compound; space group; system; functional; remark; result
AlB2-type NbB2; P6/mmm; -; RPBE//rev-vdW-DF2; not checked against measurements; harmonic formation enthalpy at 298 K -0.727 eV per atom
an extra Al atom in amorphous Si2N2O; -; mean over cells' lowest sites; DD-PBE0 on r2SCAN geometries; "not checked against measurements; a learned potential made the glass; the guest binds to a flaw of the glass in some cells; a charge between them is left out, as it didn't stay on the guest"; (+/3+) level relative to the valence band maximum 1.81 eV
HfZrO4; P21; Ce on Zr's site, an ordered alloy, in the growth that favours it most, with chemical potentials relative to the elements of -8.97 eV for Ce and -9.04 eV for Zr; r2SCAN with HSE06 band edges; "the defect may not keep this charge in a larger cell; not checked against measurements"; E_form at the VBM (q = -2) 10.15 eV
a-InGaZnO4 (low density, 5.24 g/cc); -; "In atom (bonded to 5 O; 3.40 Å from the defect) at an O vacancy holding one H (charge +1; as H on metal; the missing O was bonded to 2 In and 1 Ga; nearest metals Ga at 1.8 Å, In at 2.3 Å, In at 2.4 Å, Ga at 3.3 Å and In at 3.4 Å)"; LAK on r2SCAN geometries; "such values missed their lab check, which had only other elements; a learned potential made the glass; the sign means little, as η is near 1"; ¹¹⁵In C_Q -151 MHz